Computed values

The etch step (*Si)2SiF2 + HF(g) + H2O(g) → (*Si)SiF3 + *SiH + H2O(g) (HF breaking the Si-Si back bond, with H2O as the proton's relay; once the site has reacted with 1 HF) on dimer-reconstructed Si(100)-(2×1) surface with each dimer atom capped by one H (surface area of 1.18 nm² per cell) was studied in transition-state theory on r2SCAN+rVV10 (remark: this method missed its lab check on barriers), where its log10 of the rate constant of crossing the barrier in s⁻¹ (from the adsorbed state, 25 °C) equals -7.9, its log10 of the rate constant of crossing the barrier in s⁻¹ (from the adsorbed state, 250 °C) equals 0.1 and its log10 of the rate constant of crossing the barrier in s⁻¹ (from the adsorbed state, 600 °C) equals 4.4.